Computed values

At the PBE0-D3(BJ) level, gaseous [Ti(NHMe)4]2 shows a magnitude of the dipole moment of 1.42 D, a HOMO level of -5.86 eV, a computed ΔE_HOMO-LUMO of 4.69 eV, a zero-point vibrational energy of 1141.0 kJ mol⁻¹, a S⦵(298 K) of 776 J/(mol K) and a strongest infrared absorption peak, harmonic wavenumber of 2977 1/cm.

At the ωB97M-V without VV10//ωB97X-D3(BJ) level, gaseous YMe3 (name: trimethylyttrium) shows a magnitude of the dipole moment of 3.32 D.

At the ωB97M-V without VV10//ωB97X-D3(BJ) level, gaseous V(OMe)4 (name: tetramethoxovanadium) shows a magnitude of the dipole moment of 0.04 D.

According to ωB97M-V without VV10//ωB97X-D3(BJ), gaseous GeH3 (name: germyl radical) has a magnitude of the dipole moment of 0.09 D.

At the scalar-relativistic r2SCAN level, a free pair of neutral titanium and mercury atoms (lowest-lying state found, taken as positive with the positive pole at Hg) shows an electric dipole moment μ(r = 1.3 Å) of -4.93 D, an electric dipole moment μ(r = 1.4 Å) of -5.48 D, an electric dipole moment μ(r = 1.5 Å) of -2.45 D, an electric dipole moment μ(r = 1.6 Å) of -2.18 D, an electric dipole moment μ(r = 1.8 Å) of -1.47 D and an electric dipole moment μ(r = 2 Å) of -0.94 D.

At the PBE0-D3(BJ) level, gaseous SbFCl2 shows a magnitude of the dipole moment of 2.89 D, a HOMO level of -8.85 eV, a computed ΔE_HOMO-LUMO of 6.84 eV, a zero-point vibrational energy of 11.1 kJ mol⁻¹, a S⦵(298 K) of 336 J/(mol K) and a strongest infrared absorption peak, harmonic wavenumber of 367 1/cm.

According to scalar-relativistic r2SCAN, a free pair of neutral oxygen and thallium atoms (lowest-lying state found, taken as positive with the positive pole at Tl) has an electric dipole moment μ(r = 1.8 Å) of 3.44 D.

At the ωB97X-D3(BJ) level, gaseous MoO2(CH3)Br shows a permanent electric dipole moment (μ) of 2.48 D.

At the ωB97M-V without VV10//ωB97X-D3(BJ) level, gaseous MoO2F2 (name: difluorodioxomolybdenum) shows a magnitude of the dipole moment of 0.82 D.

At the scalar-relativistic r2SCAN level, a free pair of neutral sodium and zinc atoms (lowest-lying state found, taken as positive with the positive pole at Zn) shows an electric dipole moment μ(r = 1 Å) of -3.56 D, an electric dipole moment μ(r = 1.1 Å) of -3.67 D, an electric dipole moment μ(r = 1.2 Å) of -3.74 D, an electric dipole moment μ(r = 1.3 Å) of -3.80 D, an electric dipole moment μ(r = 1.4 Å) of -3.85 D and an electric dipole moment μ(r = 1.5 Å) of -3.90 D.

According to scalar-relativistic r2SCAN, a free pair of neutral barium and rhenium atoms (lowest-lying state found, taken as positive with the positive pole at Re) has an electric dipole moment μ(r = 1.5 Å) of -0.78 D, an electric dipole moment μ(r = 1.6 Å) of -1.03 D, an electric dipole moment μ(r = 1.8 Å) of -2.03 D, an electric dipole moment μ(r = 2 Å) of -5.70 D, an electric dipole moment μ(r = 2.2 Å) of -6.25 D and an electric dipole moment μ(r = 2.4 Å) of -6.77 D.

At the ωB97M-V without VV10//ωB97X-D3(BJ) level, gaseous GaMe2(NH3) (name: amminedimethylgallium) shows a magnitude of the dipole moment of 4.32 D.

At the PBE0-D3(BJ) level, gaseous TaCl4(OMe) shows a magnitude of the dipole moment of 3.96 D, a HOMO level of -8.66 eV, a computed ΔE_HOMO-LUMO of 6.05 eV, a zero-point vibrational energy of 124.4 kJ mol⁻¹, a S⦵(298 K) of 446 J/(mol K) and a strongest infrared absorption peak, harmonic wavenumber of 1209 1/cm.

At the scalar-relativistic r2SCAN level, a free pair of neutral hydrogen and sulfur atoms (lowest-lying state found, taken as positive with the positive pole at S) shows an electric dipole moment μ(r = 0.6 Å) of -0.70 D, an electric dipole moment μ(r = 0.7 Å) of -0.74 D, an electric dipole moment μ(r = 0.8 Å) of -0.76 D, an electric dipole moment μ(r = 0.9 Å) of -0.76 D, an electric dipole moment μ(r = 1 Å) of -0.77 D and an electric dipole moment μ(r = 1.1 Å) of -0.78 D.

At the ωB97X-D3(BJ) level, gaseous Zr(SiH3)F3 shows a permanent electric dipole moment (μ) of 0.42 D.

At the ωB97M-V without VV10//ωB97X-D3(BJ) level, gaseous TiF3(NH2) (name: amidotrifluorotitanium) shows a magnitude of the dipole moment of 2.77 D.

According to PBE0-D3(BJ), gaseous Ti(MeCp)(NEtMe)3 has a magnitude of the dipole moment of 0.31 D, a HOMO level of -5.57 eV, a computed ΔE_HOMO-LUMO of 4.90 eV, a zero-point vibrational energy of 1166.1 kJ mol⁻¹, a S⦵(298 K) of 683 J/(mol K) and a strongest infrared absorption peak, harmonic wavenumber of 2978 1/cm.

At the scalar-relativistic r2SCAN level, a free pair of neutral scandium and gold atoms (lowest-lying state found, taken as positive with the positive pole at Au) shows an electric dipole moment μ(r = 0.7 Å) of -3.22 D, an electric dipole moment μ(r = 0.8 Å) of -2.85 D, an electric dipole moment μ(r = 0.9 Å) of -3.23 D, an electric dipole moment μ(r = 1 Å) of -3.93 D, an electric dipole moment μ(r = 1.1 Å) of -4.64 D and an electric dipole moment μ(r = 1.2 Å) of -5.19 D.

According to PBE0-D3(BJ), gaseous Zr(OMe)4(OMe2) has a magnitude of the dipole moment of 1.69 D, a HOMO level of -7.17 eV, a computed ΔE_HOMO-LUMO of 6.92 eV, a zero-point vibrational energy of 648.0 kJ mol⁻¹, a S⦵(298 K) of 649 J/(mol K) and a strongest infrared absorption peak, harmonic wavenumber of 1194 1/cm.

According to scalar-relativistic r2SCAN, an isolated pair of neutral H and Cs atoms (lowest electronic state found, positive if the Cs end is positive) has an electric dipole moment μ(r = 0.25 Å) of 1.96 D, an electric dipole moment μ(r = 0.3 Å) of -0.25 D, an electric dipole moment μ(r = 0.35 Å) of -0.03 D, an electric dipole moment μ(r = 0.4 Å) of 0.27 D, an electric dipole moment μ(r = 0.45 Å) of 0.64 D and an electric dipole moment μ(r = 0.5 Å) of 1.52 D.

At the PBE0-D3(BJ) level, gaseous Nb(NtBu)Et3 shows a magnitude of the dipole moment of 0.59 D, a HOMO level of -6.71 eV, a computed ΔE_HOMO-LUMO of 5.92 eV, a zero-point vibrational energy of 831.3 kJ mol⁻¹, a S⦵(298 K) of 605 J/(mol K) and a strongest infrared absorption peak, harmonic wavenumber of 1327 1/cm.

At the PBE0-D3(BJ) level, gaseous Mo(NEtMe)4 shows a magnitude of the dipole moment of 0.00 D, a HOMO level of -3.94 eV, a computed ΔE_HOMO-LUMO of 3.57 eV, a zero-point vibrational energy of 1156.5 kJ mol⁻¹, a S⦵(298 K) of 692 J/(mol K) and a strongest infrared absorption peak, harmonic wavenumber of 2976 1/cm.

At the ωB97M-V without VV10//ωB97X-D3(BJ) level, gaseous Sc(NH2)2 (name: diamidoscandium) shows a magnitude of the dipole moment of 0.12 D.

According to PBE0-D3(BJ), gaseous S(NEtMe)2 has a magnitude of the dipole moment of 2.21 D, a HOMO level of -6.21 eV, a computed ΔE_HOMO-LUMO of 5.97 eV, a zero-point vibrational energy of 585.4 kJ mol⁻¹, a S⦵(298 K) of 453 J/(mol K) and a strongest infrared absorption peak, harmonic wavenumber of 2991 1/cm.

At the PBE0-D3(BJ) level, gaseous SeF2 shows a magnitude of the dipole moment of 1.94 D, a HOMO level of -7.19 eV, a computed ΔE_HOMO-LUMO of 4.81 eV, a zero-point vibrational energy of 10.0 kJ mol⁻¹, a S⦵(298 K) of 271 J/(mol K) and a strongest infrared absorption peak, harmonic wavenumber of 688 1/cm.

According to scalar-relativistic r2SCAN, a free pair of neutral argon and tantalum atoms (lowest-lying state found, taken as positive with the positive pole at Ta) has an electric dipole moment μ(r = 1.3 Å) of -0.02 D, an electric dipole moment μ(r = 1.4 Å) of -0.23 D, an electric dipole moment μ(r = 1.5 Å) of -0.58 D, an electric dipole moment μ(r = 1.6 Å) of -0.99 D, an electric dipole moment μ(r = 1.8 Å) of -1.72 D and an electric dipole moment μ(r = 2 Å) of -2.22 D.

According to scalar-relativistic r2SCAN, an isolated pair of neutral Pd and Ba atoms (lowest electronic state found, positive if the Ba end is positive) has an electric dipole moment μ(r = 0.8 Å) of 0.82 D, an electric dipole moment μ(r = 0.9 Å) of -2.01 D, an electric dipole moment μ(r = 1 Å) of 2.01 D, an electric dipole moment μ(r = 1.1 Å) of 4.05 D, an electric dipole moment μ(r = 1.2 Å) of 5.12 D and an electric dipole moment μ(r = 1.3 Å) of 5.67 D.

At the PBE0-D3(BJ) level, gaseous AlClF2 shows a μ_D of 0.51 D, a HOMO energy of -9.98 eV, a computed E_LUMO − E_HOMO of 8.38 eV, a ZPE of 17.7 kJ mol⁻¹ and a standard absolute entropy, 298 K of 299 J/(mol K).

At the PBE0-D3(BJ) level, gaseous Se(hmds)2 (hmds: bis(trimethylsilyl)amido) shows a magnitude of the dipole moment of 0.34 D, a HOMO level of -5.78 eV, a computed ΔE_HOMO-LUMO of 5.38 eV, a zero-point vibrational energy of 1204.4 kJ mol⁻¹, a S⦵(298 K) of 841 J/(mol K) and a strongest infrared absorption peak, harmonic wavenumber of 867 1/cm.

At the ωB97X-D3(BJ) level, gaseous Hf(OSi(NH2)3)(CH3)Cp2 shows a permanent electric dipole moment (μ) of 0.73 D.

At the PBE0-D3(BJ) level, gaseous S(OMe)2 shows a magnitude of the dipole moment of 1.28 D, a HOMO level of -6.36 eV, a computed ΔE_HOMO-LUMO of 6.22 eV, a zero-point vibrational energy of 224.3 kJ mol⁻¹, a S⦵(298 K) of 341 J/(mol K) and a strongest infrared absorption peak, harmonic wavenumber of 1036 1/cm.

At the ωB97M-V without VV10//ωB97X-D3(BJ) level, gaseous SiH3F (name: fluorosilane) shows a magnitude of the dipole moment of 1.30 D and a mean static electronic polarisability of 4.18 Å^3.